Calculated properties

low-density a-InGaZnO₄ model with ρ = 4.75 g·cm⁻³, Zn atom (bonded to 4 O at 1.92 to 2.14 Å), defect-free, quenched sample 5 / LAK on r2SCAN geometries (remark: such values missed their lab check; a learned potential made the glass) / nuclear quadrupole coupling constant C_Q of ⁶⁷Zn: 23.5 MHz